At the transition-state theory on optB88-vdW//r2SCAN+rVV10 level, tetrakis(dimethylamido)hafnium adsorbed on a full inhibitor layer of acetic acid (bound by AcOH + OH* → C2H3O2* + H2O; 3.8 per nm²) on disordered RuO2 layer on Ru(0001), with 3.8 OH per nm² (a model of ruthenium's native oxide) (1.57 nm² cell) (remark: not checked against measurements; its electronic state is in doubt; one patch of a glass that a learned potential made; with estimated vibrations) shows an Arrhenius parameter Ea of molecular desorption at 250 °C of 1.35 eV, a decadic logarithm of the molecular desorption rate constant in s⁻¹ at 150 °C of 6.2, a decadic logarithm of the molecular desorption rate constant in s⁻¹ at 250 °C of 9.2 and a decadic logarithm of the molecular desorption rate constant in s⁻¹ at 350 °C of 11.3.